Computed values

Calculations on TiNi5Ge (P-1) with r²SCAN yield a net moment of 0.00 μB/atom.
Calculations on ordered Sn0.75Ge0.25Te (I-43m, cubic) with r2SCAN+rVV10 yield a net moment of 0.00 μB/atom.
With r2SCAN+U, we obtain for BaCoInO4 (P21/m, monoclinic) a net moment of 0.00 μB/atom.
With r2SCAN+rVV10, we obtain for ZnSn2Sb2 (Cmc21) a net moment of 0.00 μB/atom.
Calculations on LiMn2O4 (Pnma, orthorhombic) with r2SCAN+U yield a net moment of 1.00 μB/atom.
With r²SCAN, we obtain for Y4B3 (C2/m, monoclinic) a net moment of 0.00 μB/atom.
With HSE, we obtain for InGaV2O6 (Pna21) a net moment of 0.00 μB/atom.
Calculations on CrNb9O6 (P4mm, tetragonal) with r²SCAN yield a net moment of 0.00 μB/atom.
With r²SCAN, we obtain for SrLa2NiTe5 (Pnma, orthorhombic) a net moment of 0.00 μB/atom.
Calculations on Cu5Te2F (P21/c) with r2SCAN+rVV10 yield a net moment of 0.00 μB/atom.
With r²SCAN, we obtain for La3Ru7 (R-3m, rhombohedral) a net moment of 0.00 μB/atom.
With r2SCAN+U, we obtain for MnScThO5 (C2/m, monoclinic) a net moment of 0.00 μB/atom.
With r²SCAN, we obtain for FePd5Si3 (Amm2) a net moment of 0.21 μB/atom.
With r²SCAN, we obtain for ZrRu2O6 (Pnnm) a net moment of 0.00 μB/atom.
With r²SCAN, we obtain for SrTiO (P-1) a net moment of 0.00 μB/atom.
Calculations on W2SiO6 (C2/m, monoclinic) with r²SCAN yield a net moment of 0.00 μB/atom.
With r²SCAN, we obtain for ScCo2Pt (Pmmn, orthorhombic) a net moment of 0.83 μB/atom.
Calculations on Zn3TeS2 (P31, trigonal) with r2SCAN+rVV10 yield a net moment of 0.00 μB/atom.
With r²SCAN, we obtain for Pt3AlO2 (R-3m, rhombohedral) a net moment of 0.00 μB/atom.
With r²SCAN, we obtain for Y2ZnTi2S7 (C2/m, monoclinic) a net moment of 0.00 μB/atom.
Calculations on zincblende MnSb with r²SCAN yield a net moment of 2.00 μB/atom. When MnSb (P63/mmc) is measured, the saturation moment per atom is 1.76 μB (0 K).
With r2SCAN+rVV10, we obtain for RuWO6 (P4/m, tetragonal) a net moment of 0.00 μB/atom.
Calculations on Mn3VTe4 (P63/mmc, hexagonal) with r2SCAN+rVV10 yield a net moment of 0.00 μB/atom.
With r²SCAN, we obtain for ScCo2Sn (I4/mmm, tetragonal) a net moment of 0.15 μB/atom. When ScCo2Sn (Fm-3m) is measured, the saturation moment per atom is 0.255 μB (at 4.2 or 5 K).
Calculations on K3LiMgTi4Te9 (P3m1) with r²SCAN yield a net moment of 0.00 μB/atom.
Calculations on MoNi (P4/nmm, tetragonal) with r²SCAN yield a net moment of 0.00 μB/atom.
With r²SCAN, we obtain for BaLa3Y2ScHfO12 (P21, monoclinic) a net moment of 0.00 μB/atom.
Calculations on MnAlSi2 (Cmcm, orthorhombic) with r²SCAN (remark: the magnetic order is undecided) yield a net moment of 0.65 μB/atom.
With r²SCAN, we obtain for GeRu2O6 (P21/c) a net moment of 0.00 μB/atom.
Calculations on ordered MgTe0.8S0.2 (R3m, rhombohedral) with r2SCAN+rVV10 yield a net moment of 0.00 μB/atom.
Calculations on Sm2CuO4 (Cmce, orthorhombic) with r2SCAN+U (remark: 4f moments left out) yield a net moment of 0.00 μB/atom.
With r²SCAN, we obtain for HfPt2In3 (R3m, rhombohedral) a net moment of 0.00 μB/atom.